the reaction hfac* → CF3C(O)CC(CF3)O* + H* on Al/Cu-terminated η2-CuAl(001) (axes b < c < a), hfac: hexafluoroacetylacetonate; harmonic transition-state theory on r2SCAN+rVV10//rev-vdW-DF2 (remark: the same calculation in rev-vdW-DF2 missed its lab check on barriers; a much lower path may exist); log10(k_f/s⁻¹) at 200 °C: -3.9; log10(k_f/s⁻¹) at 300 °C: -0.8; log10(k_f/s⁻¹) at 400 °C: 1.4; log₁₀(k_−1/s⁻¹), reverse step, per site with θ = 1 for each reacting adsorbate, T = 300 °C: 4.2
dissociation of adsorbed Al(CH₂CHCH₂)Cl into Al(CH₂CHCH₂)* and Cl* on Al-terminated NiAl(100); harmonic transition-state theory on optB88-vdW//rev-vdW-DF2 (remark: the same calculation in rev-vdW-DF2 missed its lab check on barriers); log10(k_f/s⁻¹) at 200 °C: 9.5; log10(k_f/s⁻¹) at 300 °C: 10.0; log10(k_f/s⁻¹) at 400 °C: 10.4; log₁₀(k_−1/s⁻¹), reverse step, per site with θ = 1 for each reacting adsorbate, T = 300 °C: 8.6
elementary step Rh(CO)₂* + * → Rh(CO)* + CO* on Rh(111); harmonic transition-state theory on RPBE//rev-vdW-DF2 (remark: a ligand is bound by another atom than usual); log10(k_f/s⁻¹) at 200 °C: 11.8; log10(k_f/s⁻¹) at 300 °C: 12.0; log10(k_f/s⁻¹) at 400 °C: 12.2
the reaction MoI* + H* → Mo* + HI* on Mo/Si-terminated tetragonal MoSi2(110); harmonic transition-state theory on optB88-vdW//rev-vdW-DF2 (remark: the same calculation in rev-vdW-DF2 missed its lab check on barriers; no saddle, and the path may rise further); log10 of the forward rate constant in s⁻¹ at 200 °C, per site at unit coverages: -6.4; log10 of the forward rate constant in s⁻¹ at 300 °C, per site at unit coverages: -3.0; log10 of the forward rate constant in s⁻¹ at 400 °C, per site at unit coverages: -0.7; log₁₀(k_−1/s⁻¹), reverse step, per site with θ = 1 for each reacting adsorbate, T = 300 °C: 12.6
the reaction Zr(CH3C(CH2)CH3)F3* → ZrF3* + CH3C(CH2)CH3* on Al-terminated D023-ZrAl3(110); harmonic transition-state theory on rev-vdW-DF2 (remark: this method missed its lab check on barriers); log10(k_f/s⁻¹) at 200 °C: -0.4; log10(k_f/s⁻¹) at 300 °C: 1.9; log10(k_f/s⁻¹) at 400 °C: 3.6; log₁₀(k_−1/s⁻¹), reverse step, per site with θ = 1 for each reacting adsorbate, T = 300 °C: 6.3
HfSi(210) surface reaction HCHO* → CH₂* + O* (Si-terminated slab, cell edges b < c < a); harmonic transition-state theory on RPBE//rev-vdW-DF2; log10(k_f/s⁻¹) at 200 °C: 4.3; log10(k_f/s⁻¹) at 300 °C: 5.9; log10(k_f/s⁻¹) at 400 °C: 7.1; log₁₀(k_−1/s⁻¹), reverse step, per site with θ = 1 for each reacting adsorbate, T = 300 °C: -6.8; log10 of the fraction of gas-phase collisions with the surface that lead to reaction at 300 °C: -1.3
the reaction Ru(CH2CHCH2)2(cod)* → Ru(cyclo[CCH2CH2CHCHCH2CH2CH])(CH2CHCH2)2* + H* on Ru(0001) precovered with 7.5 CO per nm², 1.59 nm² cell, cod: 1,5-cyclooctadiene; harmonic transition-state theory on RPBE//rev-vdW-DF2 (remark: the barrier may be too high, as the path starts above the reactants' lowest state; may be too fast, as any rise to the separated fragments isn't counted; the reactant is unbound in this method, so this means little); log10(k_f/s⁻¹) at 200 °C: -10.1; log10(k_f/s⁻¹) at 300 °C: -6.1; log10(k_f/s⁻¹) at 400 °C: -3.3
the reaction MoHCp(CO)3* → MoCp(CO)3* + H* on Mo(110) precovered with 1.7 (Cp) per nm², 1.75 nm² cell; harmonic transition-state theory on optB88-vdW//rev-vdW-DF2 (remark: the same calculation in rev-vdW-DF2 missed its lab check on clean surfaces' barriers; an adsorbed state may be short-lived; it may split as it lands; may be too fast, as any rise to the separated fragments isn't counted); log10(k_f/s⁻¹) at 200 °C: 13.0; log10(k_f/s⁻¹) at 300 °C: 13.0; log10(k_f/s⁻¹) at 400 °C: 13.0
the reaction Hf(N(CH3)2)3(NH)* → Hf(HN(CH3)2)(N(CH3)2)2N* on Hf/N-terminated HfN(100); harmonic transition-state theory on optB88-vdW//rev-vdW-DF2 (remark: the same calculation in rev-vdW-DF2 missed its lab check on barriers); log10(k_f/s⁻¹) at 200 °C: -6.5; log10(k_f/s⁻¹) at 300 °C: -3.3; log10(k_f/s⁻¹) at 400 °C: -1.1; log10 k_r (s⁻¹) for the reverse reaction at 300 °C: 5.2
reaction ScCp2Cl* → Sc(cyclo[CCHCHCHCH])CpCl* + H* on Al/Sc-terminated Al3Sc(111) precovered with 10.3 Sc per nm², 2.03 nm² cell; harmonic transition-state theory on optB88-vdW//rev-vdW-DF2 (remark: the same calculation in rev-vdW-DF2 missed its lab check on clean surfaces' barriers; the program warned about an electronic state; an adsorbed state may be short-lived; it may split as it lands; the surface itself rearranges; may be too fast, as any rise to the separated fragments isn't counted); log10(k_f/s⁻¹) at 200 °C: 12.9; log10(k_f/s⁻¹) at 300 °C: 13.0; log10(k_f/s⁻¹) at 400 °C: 13.1
reaction TiCpCl2* → TiCpCl* + Cl* on Si/Ti-terminated C54-TiSi2(131) (axes a < b < c); harmonic transition-state theory on RPBE//rev-vdW-DF2; log10(k_f/s⁻¹) at 200 °C: 7.3; log10(k_f/s⁻¹) at 300 °C: 8.3; log10(k_f/s⁻¹) at 400 °C: 9.0; log₁₀(k_−1/s⁻¹), reverse step, per site with θ = 1 for each reacting adsorbate, T = 300 °C: 5.3
splitting of chemisorbed Ir(CH₂CHCHCH) into a iridium adatom and adsorbed CH₂CHCHCH on Ir(100); harmonic transition-state theory on rev-vdW-DF2 (remark: this method missed its lab check on barriers); log10(k_f/s⁻¹) at 200 °C: 5.4; log10(k_f/s⁻¹) at 300 °C: 6.8; log10(k_f/s⁻¹) at 400 °C: 7.7; log₁₀(k_−1/s⁻¹), reverse step, per site with θ = 1 for each reacting adsorbate, T = 300 °C: 5.3
reaction CoCp(CO)2* → Co(CO)2* + (Cp)* on Si-terminated CoSi2(111) precovered with 6.1 I per nm², 1.49 nm² cell; harmonic transition-state theory on r2SCAN+rVV10//rev-vdW-DF2 (remark: the same calculation in rev-vdW-DF2 missed its lab check on clean surfaces' barriers; the layer rearranges into a higher form than its reference, and a lower one may exist; the search may have missed a lower arrangement of the layer; a lower path may have been missed; only an estimate, as no saddle converged; may be too fast, as any rise to the separated fragments isn't counted; DFT didn't follow the whole path); log10(k_f/s⁻¹) at 200 °C: -4.4; log10(k_f/s⁻¹) at 300 °C: -1.6; log10(k_f/s⁻¹) at 400 °C: 0.3; log10 of the reactive uptake coefficient at 300 °C, excluding site blocking by the layer: -13.9
reaction Ti(C6H6)* → Ti(cyclo[CCHCHCHCHCH])* + H* on Si/Ti-terminated Ti5Si3(0001); harmonic transition-state theory on rev-vdW-DF2 (remark: this method missed its lab check on barriers; the program warned about an electronic state); log10(k_f/s⁻¹) at 200 °C: 6.0; log10(k_f/s⁻¹) at 300 °C: 7.3; log10(k_f/s⁻¹) at 400 °C: 8.3; log₁₀(k_−1/s⁻¹), reverse step, per site with θ = 1 for each reacting adsorbate, T = 300 °C: -0.2
reaction Al(N(CH3)2)3* → Al(N(CH3)2)2* + N(CH3)2* on Al-terminated RuAl(100) precovered with 1.9 chd per nm², 1.61 nm² cell, chd: 1,3-cyclohexadiene; harmonic transition-state theory on RPBE//rev-vdW-DF2 (remark: the layer rearranges into a higher form than its reference, and a lower one may exist; may be too fast, as any rise to the separated fragments isn't counted; the reactant is unbound in this method, so this means little); log10(k_f/s⁻¹) at 200 °C: 6.1; log10(k_f/s⁻¹) at 300 °C: 7.3; log10(k_f/s⁻¹) at 400 °C: 8.1
dissociation of adsorbed SiCl₃I into SiCl₂I* and Cl* on Si-terminated Mo₅Si₃(110); harmonic transition-state theory on r2SCAN+rVV10//rev-vdW-DF2 (remark: the same calculation in rev-vdW-DF2 missed its lab check on barriers; DFT didn't follow the whole path); log10(k_f/s⁻¹) at 200 °C: 9.5; log10(k_f/s⁻¹) at 300 °C: 10.1; log10(k_f/s⁻¹) at 400 °C: 10.4; log₁₀(k_−1/s⁻¹), reverse step, per site with θ = 1 for each reacting adsorbate, T = 300 °C: -1.2; log10 of the fraction of gas-phase collisions with the surface that lead to reaction at 300 °C: -1.2
the reaction Al(N(CH3)2)2(acac)* → Al(N(CH3)2)2* + acac* on Al-terminated Ni2Al3(10-11), acac: acetylacetonate; harmonic transition-state theory on rev-vdW-DF2 (remark: this method missed its lab check on barriers; the saddle has no imaginary mode on a rigid slab); log10(k_f/s⁻¹) at 200 °C: 3.7; log10(k_f/s⁻¹) at 300 °C: 5.4; log10(k_f/s⁻¹) at 400 °C: 6.6; log₁₀(k_−1/s⁻¹), reverse step, per site with θ = 1 for each reacting adsorbate, T = 300 °C: 6.2; log10 of the fraction of gas-phase collisions with the surface that lead to reaction at 300 °C: 0.0
the reaction Al(CH3)* → Al* + CH3* on Al/Cu-terminated θ-CuAl2(101); harmonic transition-state theory on optB88-vdW//rev-vdW-DF2 (remark: the same calculation in rev-vdW-DF2 missed its lab check on barriers); log10(k_f/s⁻¹) at 200 °C: 3.7; log10(k_f/s⁻¹) at 300 °C: 5.0; log10(k_f/s⁻¹) at 400 °C: 6.0; log₁₀(k_−1/s⁻¹), reverse step, per site with θ = 1 for each reacting adsorbate, T = 300 °C: 6.3
the reaction Ni(acac)2* + H* → Ni(acac)* + Hacac* on Ni/Si-terminated NiSi(010) (axes b < a < c), Hacac: acetylacetone (enol), acac: acetylacetonate; harmonic transition-state theory on RPBE//rev-vdW-DF2 (remark: the surface itself rearranges; a lower minimum lies just before the saddle; may include a sideways shift of the top layer, which this method favours; only an estimate, as no saddle converged); log10 of the forward rate constant in s⁻¹ at 200 °C, per site at unit coverages: 1.0; log10 of the forward rate constant in s⁻¹ at 300 °C, per site at unit coverages: 3.0; log10 of the forward rate constant in s⁻¹ at 400 °C, per site at unit coverages: 4.4
decomposition step of surface-bound cyclic CCHCH(O)CHCH to cyclic CCHCHCHCH plus adsorbed O on Pt(111); harmonic transition-state theory on r2SCAN+rVV10//rev-vdW-DF2 (remark: the same calculation in rev-vdW-DF2 missed its lab check on barriers); log10(k_f/s⁻¹) at 200 °C: 2.0; log10(k_f/s⁻¹) at 300 °C: 4.1; log10(k_f/s⁻¹) at 400 °C: 5.5; log₁₀(k_−1/s⁻¹), reverse step, per site with θ = 1 for each reacting adsorbate, T = 300 °C: 1.6
the reaction Al(EtCp)(CH3)2* → Al(CH3)2* + (EtCp)* on Al/Co-terminated CoAl(110); harmonic transition-state theory on rev-vdW-DF2 (remark: this method missed its lab check on barriers; an adsorbate's ring lies on the surface, and has nearly left its metal; only an estimate, as no saddle converged); log10(k_f/s⁻¹) at 200 °C: 11.2; log10(k_f/s⁻¹) at 300 °C: 11.7; log10(k_f/s⁻¹) at 400 °C: 12.1
decomposition of SiCl₃OH* to SiCl₃* + OH* on t-WSi₂(112) with Si termination and a precoverage of 12.9 O/nm², 1.24 nm² cell; harmonic transition-state theory on RPBE//rev-vdW-DF2 (remark: the surface itself rearranges; it may split as it lands; may include a further rebuilding of the surface; only an estimate, as no saddle converged); log10(k_f/s⁻¹) at 200 °C: -5.6; log10(k_f/s⁻¹) at 300 °C: -2.2; log10(k_f/s⁻¹) at 400 °C: 0.2
Rh(CH₂CHCH₂)(CO)₂(ads) → Rh(CH₂CHCH)(CO)₂(ads) + H(ads) on Si-terminated RhSi(011), MnP structure with axes b < a < c, at an I precoverage of 7.6 nm⁻², 1.58 nm² cell; harmonic transition-state theory on r2SCAN+rVV10//rev-vdW-DF2 (remark: the same calculation in rev-vdW-DF2 missed its lab check on clean surfaces' barriers; an adsorbed state may be short-lived; the layer rearranges into a higher form than its reference, and a lower one may exist; only an estimate, as no saddle converged; may be too fast, as any rise to the separated fragments isn't counted); log10(k_f/s⁻¹) at 200 °C: -21.6; log10(k_f/s⁻¹) at 300 °C: -16.2; log10(k_f/s⁻¹) at 400 °C: -12.4
Co(CO)₃(NO)* → Co(CO)₂(NO)* + CO* on CO-precovered (3.4 nm⁻²) Co/Si-terminated CoSi(100), 1.17 nm² cell; harmonic transition-state theory on r2SCAN+rVV10//rev-vdW-DF2 (remark: the same calculation in rev-vdW-DF2 missed its lab check on clean surfaces' barriers; an adsorbed state may be short-lived; it may split as it lands; no saddle, as the path falls straight to the products; the slab's lower magnetic state isn't used; may be too fast, as any rise to the separated fragments isn't counted; further bonds break past the saddle); log10(k_f/s⁻¹) at 200 °C: 12.7; log10(k_f/s⁻¹) at 300 °C: 12.7; log10(k_f/s⁻¹) at 400 °C: 12.7
the reaction Si3H8* → SiH3SiH2* + SiH3* on Si-terminated NiSi2(111) precovered with 15.6 Si per nm², 1.15 nm² cell; harmonic transition-state theory on r2SCAN+rVV10//rev-vdW-DF2 (remark: the same calculation in rev-vdW-DF2 missed its lab check on clean surfaces' barriers); log10(k_f/s⁻¹) at 200 °C: 0.8; log10(k_f/s⁻¹) at 300 °C: 2.7; log10(k_f/s⁻¹) at 400 °C: 4.1; log10 of the fraction of gas-phase collisions with the surface that lead to reaction at 300 °C: -10.1
the reaction Si3H8* → SiH3SiHSiH3* + H* on Si-terminated NbSi2(10-12) precovered with 6.5 Br per nm², 1.53 nm² cell; harmonic transition-state theory on RPBE//rev-vdW-DF2 (remark: the surface itself rearranges; an adsorbed state may be short-lived; the layer rearranges into a higher form than its reference, and a lower one may exist; the barrier may be far too high, as the top wasn't joined to the reactant; getting through the layer probably has a higher barrier; no saddle, as the path falls straight to the products; the reactant is unbound in this method, so this means little); log10(k_f/s⁻¹) at 200 °C: -9.6; log10(k_f/s⁻¹) at 300 °C: -6.1; log10(k_f/s⁻¹) at 400 °C: -3.7